Simulation summary

Compound, Symmetry, Case, Method, Remark, Result
Ni₂As(111) slab, Fm3̄m, 6.2 Å thin film, HSE, -, computed E_gap 0.00 eV
Mg₄La₂PtAg(010) slab, Amm2, 8.8 Å thin film, HISS, -, work function Φ 3.25 eV
ZrSe2I2, C2/m, -, SCAN+rVV10, doubtful, m_e* 1.13 m₀
MnAl₂(010) slab, Fddd, 7.9 Å thin film, HSE, -, total magnetic moment per atom 1.04 μB/atom
IrCo2Cu2Al5, C2/m, "(010) surface, 8.0 Å film", GGA-PBEsol, -, γ_surf 1.91 J/m2
PtNi₆, R3̄m, -, PET-OMat-S (machine-learned potential), without LO-TO splitting, maximum zone-center phonon frequency (no LO-TO splitting) 291 cm⁻¹
LaCoGeN, P4/nmm, -, GGA-PBEsol, -, E_f -0.89 eV/atom
MgPd2Sb, Fm-3m, "(110) surface, 6.8 Å film", MGGAC, -, work function Φ 4.58 eV
HfZr₂S₆, P3̄1m, -, PET-MAD-S 1.6+D3(BJ) (machine-learned potential), -, E_f -1.90 eV/atom
Mg₂NiS₂O₂, Cmmm, -, GGA-PBEsol, -, E_f -1.28 eV/atom
HP2-silicon disulfide, -, "point defect Cu_Si (site 2 of 3), sublattice concentration 1/12", HSE, doubtful: it includes the strain energy of another functional's geometry, substitution energy 4.56 eV
Sr3CaPd2Ni2As8, Cm, -, MACE-MPA-0 (machine-learned potential), -, E_f -0.75 eV/atom
Ca2AsH, P4/nmm, "(100) surface, 6.5 Å film", r2SCAN+D3(BJ), -, γ_surf 0.89 J/m2
lithium niobite (LiNbO₂), -, "vanadium substituting for Nb, sublattice concentration 1/8", r2SCAN+rVV10, -, computed largest E_g near the Fermi energy 1.460 eV; computed E_gap (HOMO-LUMO) 1.460 eV
alpha-triphosphorus pentanitride, C2/c, "point defect Ge_P (site 1 of 2), sublattice concentration 1/12", rev-vdW-DF2, "doubtful: the moment doesn't fit the electron count, so bands are partly filled on this k-mesh", cell spin magnetic moment 0.874 Bohr magnetons; largest single-site spin moment (m_max) 0.157 Bohr magnetons
Y₈SiTe₃Se₃, R3̄m, "point defect Br_Se, sublattice concentration 1/6", HISS, -, mean density of states in a window of roughly ±0.4 eV centred on E_F 0.353 states/eV per atom